Computed values

Compound	Symmetry	Method	DOS near E_F (about ±0.4 eV) [states/eV per atom]	Near-E_F spin polarization [%]	Largest on-site spin moment [μ_B]
Fe2CoNi3	Cmmm	HSE03	0.311	-20.97	3.323